{"compound": "ZrPtRuZn", "space_group": "F-43m", "method": "HSEsol", "volume [Å³/atom]": 15}